Within r²SCAN, neutral carbon on the germanium site (C<sub>Ge</sub>) in CGe<sub>2</sub>Si<sub>3</sub> in I-4m2, no. 119 (relative to the pure elements, supercell of 30 atoms) (remark: doubtful: it includes the strain energy of another functional's geometry) is found to have a defect formation energy of -0.26 eV. A neutral O interstitial in BNbO4 in I41/amd (36-atom cell, from the pure elements) was studied in LDA (remark: doubtful: it includes the strain energy of another functional's geometry), where its defect formation energy equals 2.59 eV. Within optB88-vdW, neutral zirconium on the cobalt site (Zr<sub>Co</sub>) in Zr<sub>4</sub>CoAu intermetallic in I422, no. 97 (relative to the pure elements, supercell of 24 atoms) (remark: doubtful: it includes the strain energy of another functional's geometry) is found to have a defect formation energy of 1.33 eV. Within r2SCAN+D3(BJ), a neutral bismuth-site vacancy (V<sub>Bi</sub>) (site 2 of 2) in kochkarite (Bi<sub>4</sub>PbTe<sub>7</sub>) (relative to the pure elements, supercell of 36 atoms) (remark: doubtful: it includes the strain energy of another functional's geometry) is found to have a defect formation energy of 2.82 eV. A neutral Rh vacancy (site 2 of 2) in Rh6PbGe in P-6m2 (24-atom cell, from the pure elements) was studied in PBE, where its defect formation energy equals 0.63 eV. Within PET-MAD-S 1.6 (machine-learned potential), a neutral Ba vacancy in BaHg in Pm-3m (32-atom cell, Hg-rich) is found to have a defect formation energy of 0.83 eV. A neutral native antimony interstitial (Sb<sub>i</sub>) in InSbTe<sub>3</sub> in R3m, no. 160 (relative to the pure elements, supercell of 35 atoms) was studied in PBE+D3(BJ), where its defect formation energy equals 1.65 eV. Within PBEsol, a neutral Ta vacancy (site 1 of 2) in KLiTa2O6 in C2 (30-atom cell, from the pure elements) is found to have a defect formation energy of 16.64 eV. Within PBE, a neutral germanium-site vacancy (V<sub>Ge</sub>) (next to 2 Ge and 2 Si) in Ge<sub>5</sub>Si in Cm, no. 8 (Si-rich limit, 30-atom supercell) is found to have a defect formation energy of 2.98 eV. Within PET-OMAD-S (machine-learned potential), a neutral Mg-on-Ca antisite in CaMg2 in P63/mmc (36-atom cell, Mg-rich) is found to have a defect formation energy of 0.14 eV. A neutral S vacancy in PbSnSSe in Pmm2 (32-atom cell, from the pure elements) was studied in PET-OMAD-S (machine-learned potential), where its defect formation energy equals 1.85 eV. A neutral Ru-on-Cu antisite in RuCuAl4 in R-3m (24-atom cell, from the pure elements) was studied in PBEsol, where its defect formation energy equals -0.15 eV. Neutral sulfur on the selenium site (S<sub>Se</sub>) (site 4 of 5) in Cd<sub>6</sub>SSe<sub>5</sub> in P3m1, no. 156 (relative to the pure elements, supercell of 36 atoms) was studied in PW91 (remark: doubtful: it includes the strain energy of another functional's geometry), where its defect formation energy equals -0.03 eV. Within MACE-MPA-0+D3(BJ) (machine-learned potential), a neutral native cadmium interstitial (Cd<sub>i</sub>) in Cd<sub>3</sub>MgS<sub>2</sub>Se<sub>2</sub> in Cmm2, no. 35 (relative to the pure elements, supercell of 32 atoms) is found to have a defect formation energy of 2.11 eV. Within PBEsol, a neutral silicon-site vacancy (V<sub>Si</sub>) (site 1 of 3) in C<sub>4</sub>MoSi<sub>3</sub> in P3m1, no. 156 (relative to the pure elements, supercell of 32 atoms) is found to have a defect formation energy of 5.28 eV. Within PBE, neutral nickel on the silicon site (Ni<sub>Si</sub>) (next to 3 Co and 1 Ni) in Ta<sub>2</sub>CoNiSi<sub>2</sub> (tantalum cobalt nickel silicide) in R3m, no. 160 (relative to the pure elements, supercell of 24 atoms) (remark: doubtful: it includes the strain energy of another functional's geometry) is found to have a defect formation energy of 0.12 eV.